DFT results

Ge3Ga3Sb3SeS2 (space group P31m), -2% uniaxial strain along [11-20] / rVV10 / strain energy: 2.159 meV per atom / longitudinal stress in uniaxial tension (+) or compression (−): -1.276 GPa
ordered Hf0.25Zr0.75H2 (space group I4/mmm) / OFR2 / ΔHf: -0.61 eV atom⁻¹